Simulation summary

SrNbO3 in Pnma, (001) surface by r2SCAN meta-GGA => surface energy 1.4 J/m2
pseudowollastonite-type SrGeO3 in C2/c, (10-1) surface by r2SCAN meta-GGA => surface energy 0.7 J/m2
Ge₃SiO₈ in P2₁/c, #14, (101)-oriented surface by r2SCAN meta-GGA => surface energy 1.2 J/m2
Y7ZrW4N16 in Pm, (100) surface by r2SCAN meta-GGA => surface energy 1.2 J/m2